When ScPt6Cu (space group P4/mmm) is calculated with DFT-r2SCAN, the average volume per atom is 15 Å3/atom. When Ba₂ScO₃F (space group P4/nmm) (lattice fixed to that of Ba₂YO₃F) is calculated with vdW-DF3-opt2, the calculated electronic band gap is 3.7 eV. When ordered Sn₀.₉Si₀.₁ (space group R3m) ((0001) in-plane biaxial strain of +1%) is calculated with DFT-r2SCAN, the strain perpendicular to the (0001) plane is -0.474 %. We ran DD-RSH-CAM on ordered Sn₀.₇₅Ge₀.₂₅Se (space group Pm) (-0.75% strain applied along the [010] axis) and found that its calculated smallest direct gap is 1.389 eV. When Ti₂PtCuAl₄ (space group Amm2) is calculated with DFT-r2SCAN, the electron-phonon coupling constant λ is 0.515 and the mean free path l_e of conduction electrons at 300 K is 3.030 nm. We ran HSE06+D3(BJ) on PtF2Br2 (space group Cmmm) and found that its calculated electronic band gap is 1.5 eV. When ScPdGa (space group P6̄m2) is calculated with DFT-HSE06, the density of states N(E) averaged over approximately E_F ± 0.2 eV is 0.423 states/eV per atom, the mean Fermi speed is 5.816 10⁵ m/s, the polycrystalline shear modulus in the Voigt-Reuss-Hill approximation is 43.47 GPa, the E_VRH is 115.2 GPa, the elastic tensor component C11 is 211.5 GPa and the elastic tensor component C12 is 125.8 GPa. We ran DFT-r2SCAN on Mg3CaO4 (space group Cmmm) and found that its ΔE_f is -3.0 eV per atom. When ordered TiIn₀.₂Al₀.₈ (space group P4/mmm) is calculated with PET-MAD-S 1.6 (machine-learned potential), the minimum optical phonon frequency ω_min at the Γ point (imaginary modes negative) is 67.36 1/cm. We ran r2SCAN+SOC on ordered Cd₀.₇₅Zn₀.₂₅Te (space group R3m) and found that its calculated smallest direct gap is 0.885 eV. When TaRh₂Ga (space group I4/mmm) is calculated with LAK, the density of states N(E) averaged over approximately E_F ± 0.2 eV is 0.333 states/eV per atom and the mean Fermi speed is 3.192 10⁵ m/s. We ran r2SCAN+SOC on Pd8SiGe3 (space group I4mm) and found that its ΔE_f is -0.5 eV per atom.